First-principles data

r2SCAN meta-GGA run on Mo3Nb3W2 (Immm, orthorhombic) (remark: metallic, and in good metals electrons carry most of the heat) finished: Pugh's ductility index (B/G) = 2.29, longitudinal elastic wave velocity (v_l) = 5.75 km/s, shear wave velocity = 3.02 km/s, average elastic wave velocity v_m = 3.38 km/s, θ_D = 396 K, κ_min = 1.0 W/(m·K)
r²SCAN+rVV10 run on FeO7S (P-1, triclinic) (remark: metallic, and in good metals electrons carry most of the heat) finished: Pugh's ductility index (B/G) = 1.39, longitudinal elastic wave velocity (v_l) = 3.65 km/s, shear wave velocity = 2.21 km/s, average elastic wave velocity v_m = 2.44 km/s, θ_D = 309 K, κ_min = 0.81 W/(m·K)
r2SCAN meta-GGA run on AlCo3 (Cmcm, orthorhombic) (remark: metallic, and in good metals electrons carry most of the heat) finished: Pugh's ductility index (B/G) = 1.70, longitudinal elastic wave velocity (v_l) = 6.54 km/s, shear wave velocity = 3.76 km/s, average elastic wave velocity v_m = 4.17 km/s, θ_D = 552 K, κ_min = 1.5 W/(m·K)
r2SCAN meta-GGA run on Hf3NiRh2InAl2 (Amm2) (remark: metallic, and in good metals electrons carry most of the heat) finished: Pugh's ductility index (B/G) = 2.52, longitudinal elastic wave velocity (v_l) = 4.78 km/s, shear wave velocity = 2.43 km/s, average elastic wave velocity v_m = 2.73 km/s, θ_D = 316 K, κ_min = 0.81 W/(m·K)
r2SCAN meta-GGA run on shandite-type Pb2Pd3Se2 (remark: metallic, and in good metals electrons carry most of the heat) finished: Pugh's ductility index (B/G) = 3.31, longitudinal elastic wave velocity (v_l) = 3.04 km/s, shear wave velocity = 1.41 km/s, average elastic wave velocity v_m = 1.59 km/s, θ_D = 170 K, κ_min = 0.42 W/(m·K)
r2SCAN meta-GGA run on La5PtZn4 (P4/mmm, tetragonal) (remark: metallic, and in good metals electrons carry most of the heat) finished: Pugh's ductility index (B/G) = 2.45, longitudinal elastic wave velocity (v_l) = 3.40 km/s, shear wave velocity = 1.75 km/s, average elastic wave velocity v_m = 1.96 km/s, θ_D = 197 K, κ_min = 0.44 W/(m·K)
r2SCAN meta-GGA run on Ga4La5Zn (P4/mmm, tetragonal) (remark: metallic, and in good metals electrons carry most of the heat) finished: Pugh's ductility index (B/G) = 2.02, longitudinal elastic wave velocity (v_l) = 3.72 km/s, shear wave velocity = 2.03 km/s, average elastic wave velocity v_m = 2.27 km/s, θ_D = 225 K, κ_min = 0.48 W/(m·K)
r2SCAN meta-GGA run on Mg2CoB6 (Pbam) (remark: metallic, and in good metals electrons carry most of the heat) finished: Pugh's ductility index (B/G) = 1.22, longitudinal elastic wave velocity (v_l) = 10.4 km/s, shear wave velocity = 6.52 km/s, average elastic wave velocity v_m = 7.18 km/s, θ_D = 1039 K, κ_min = 3.1 W/(m·K)
r2SCAN meta-GGA run on Al4CaFe (Pmma, orthorhombic) (remark: metallic, and in good metals electrons carry most of the heat) finished: Pugh's ductility index (B/G) = 1.28, longitudinal elastic wave velocity (v_l) = 6.86 km/s, shear wave velocity = 4.24 km/s, average elastic wave velocity v_m = 4.68 km/s, θ_D = 534 K, κ_min = 1.3 W/(m·K)
r2SCAN meta-GGA run on B2Ba3O6 (Pnnm, orthorhombic) finished: Pugh's ductility index (B/G) = 3.71, longitudinal elastic wave velocity (v_l) = 4.49 km/s, shear wave velocity = 2.00 km/s, average elastic wave velocity v_m = 2.26 km/s, θ_D = 261 K, κ_min = 0.71 W/(m·K)
r²SCAN+U run on Ca3Mg2V3O12 (I41/acd) finished: Pugh's ductility index (B/G) = 1.89, longitudinal elastic wave velocity (v_l) = 7.49 km/s, shear wave velocity = 4.18 km/s, average elastic wave velocity v_m = 4.65 km/s, θ_D = 605 K, κ_min = 1.7 W/(m·K)
r2SCAN meta-GGA run on O13Rb2Ti6 (C2/m, monoclinic) finished: Pugh's ductility index (B/G) = 2.13, longitudinal elastic wave velocity (v_l) = 7.23 km/s, shear wave velocity = 3.88 km/s, average elastic wave velocity v_m = 4.33 km/s, θ_D = 549 K, κ_min = 1.5 W/(m·K)
r2SCAN meta-GGA run on Ca2RhTaO6 (P21/c) finished: Pugh's ductility index (B/G) = 2.07, longitudinal elastic wave velocity (v_l) = 6.88 km/s, shear wave velocity = 3.73 km/s, average elastic wave velocity v_m = 4.16 km/s, θ_D = 545 K, κ_min = 1.5 W/(m·K)
r2SCAN meta-GGA run on MnRh4Zn2Zr (P4/mmm, tetragonal) (remark: metallic, and in good metals electrons carry most of the heat) finished: Pugh's ductility index (B/G) = 2.50, longitudinal elastic wave velocity (v_l) = 5.39 km/s, shear wave velocity = 2.75 km/s, average elastic wave velocity v_m = 3.09 km/s, θ_D = 377 K, κ_min = 1.0 W/(m·K)
r2SCAN meta-GGA run on rocksalt STh (remark: metallic, and in good metals electrons carry most of the heat) finished: Pugh's ductility index (B/G) = 3.05, longitudinal elastic wave velocity (v_l) = 4.36 km/s, shear wave velocity = 2.08 km/s, average elastic wave velocity v_m = 2.34 km/s, θ_D = 244 K, κ_min = 0.58 W/(m·K); vs measured: Debye temperature 233 K (average mass model, X-ray diffraction)
r2SCAN meta-GGA run on ordered CaPtIn0.5Ga1.5 (Cm, monoclinic) (remark: metallic, and in good metals electrons carry most of the heat) finished: Pugh's ductility index (B/G) = 2.09, longitudinal elastic wave velocity (v_l) = 3.78 km/s, shear wave velocity = 2.04 km/s, average elastic wave velocity v_m = 2.28 km/s, θ_D = 250 K, κ_min = 0.59 W/(m·K)
r2SCAN meta-GGA run on 5H-AlCaSi (P-6m2, hexagonal) (remark: metallic, and in good metals electrons carry most of the heat) finished: Pugh's ductility index (B/G) = 1.38, longitudinal elastic wave velocity (v_l) = 6.99 km/s, shear wave velocity = 4.24 km/s, average elastic wave velocity v_m = 4.69 km/s, θ_D = 496 K, κ_min = 1.1 W/(m·K)
r2SCAN meta-GGA run on Ba3AgAl (P21/m) (remark: metallic, and in good metals electrons carry most of the heat) finished: Pugh's ductility index (B/G) = 2.34, longitudinal elastic wave velocity (v_l) = 2.48 km/s, shear wave velocity = 1.29 km/s, average elastic wave velocity v_m = 1.45 km/s, θ_D = 124 K, κ_min = 0.23 W/(m·K)
r2SCAN meta-GGA run on NiPd4V5 (P4/mmm, tetragonal) (remark: metallic, and in good metals electrons carry most of the heat) finished: Pugh's ductility index (B/G) = 2.14, longitudinal elastic wave velocity (v_l) = 5.51 km/s, shear wave velocity = 2.96 km/s, average elastic wave velocity v_m = 3.30 km/s, θ_D = 410 K, κ_min = 1.1 W/(m·K)
r2SCAN meta-GGA run on Nd3CuSiS7 (P63) finished: Pugh's ductility index (B/G) = 1.89, longitudinal elastic wave velocity (v_l) = 5.06 km/s, shear wave velocity = 2.82 km/s, average elastic wave velocity v_m = 3.13 km/s, θ_D = 335 K, κ_min = 0.77 W/(m·K)
r2SCAN meta-GGA run on ordered La2In0.5Al0.5 (C2/m, monoclinic) (remark: metallic, and in good metals electrons carry most of the heat) finished: Pugh's ductility index (B/G) = 1.65, longitudinal elastic wave velocity (v_l) = 3.30 km/s, shear wave velocity = 1.91 km/s, average elastic wave velocity v_m = 2.12 km/s, θ_D = 201 K, κ_min = 0.40 W/(m·K)
r2SCAN meta-GGA run on CGaMnV (P-3m1, trigonal) (remark: metallic, and in good metals electrons carry most of the heat) finished: Pugh's ductility index (B/G) = 1.52, longitudinal elastic wave velocity (v_l) = 6.97 km/s, shear wave velocity = 4.13 km/s, average elastic wave velocity v_m = 4.58 km/s, θ_D = 603 K, κ_min = 1.7 W/(m·K)
r²SCAN+rVV10 run on C15H9N (Fdd2) finished: Pugh's ductility index (B/G) = 2.28, longitudinal elastic wave velocity (v_l) = 4.27 km/s, shear wave velocity = 2.25 km/s, average elastic wave velocity v_m = 2.51 km/s, θ_D = 347 K, κ_min = 1.0 W/(m·K)
r2SCAN meta-GGA run on Ba2Nb2O7 (Cmc2_1, orthorhombic) finished: Pugh's ductility index (B/G) = 1.53, longitudinal elastic wave velocity (v_l) = 4.83 km/s, shear wave velocity = 2.85 km/s, average elastic wave velocity v_m = 3.16 km/s, θ_D = 381 K, κ_min = 0.96 W/(m·K)